Computed values

Within r²SCAN+rVV10, the reaction F* + H* → HF(g) (recombinative desorption) at two neighbouring top atoms (Si-F and Si-H) on otherwise H-passivated 4H-SiC (0001) surface (0.98 nm² cell) (remark: its k-points omit Γ, so the gap may be too wide) is found to have an ε_HOMO of the starting slab relative to the vacuum level of -6.36 eV, a lowest unoccupied eigenvalue of the slab prior to the step (E_vac = 0) of -3.21 eV, an E_HOMO − E_vac of the slab after the reaction step with any gaseous product removed of -5.28 eV and a slab LUMO energy relative to vacuum after the reaction step (any gaseous product removed) of -3.63 eV. Within r²SCAN+rVV10, the reaction Ge-O-H* + TiCl4 → Ge-O-TiCl3* + HCl (next cycle's ligand exchange; following O-H* + GeCl4 → O-GeCl3* + HCl and then O-GeCl3* + H2O → O-GeCl2(OH)* + HCl and then O-GeCl2(OH)* + H2O → O-GeCl(OH)2* + HCl and then O-GeCl(OH)2* + H2O → O-Ge(OH)3* + HCl; the grafted Ge is bonded to one O of the surface) on OH-terminated α-cristobalite SiO2(101) with 4.9 OH nm⁻² as single silanols (1.63 nm² cell) is found to have an E_HOMO − E_vac of the slab after the reaction step with any gaseous product removed of -8.24 eV, a slab LUMO energy relative to vacuum after the reaction step (any gaseous product removed) of -4.39 eV and a change in outward dipole moment per cell from the pre-reaction to the post-reaction surface (any gaseous product removed) of -0.20 e Å.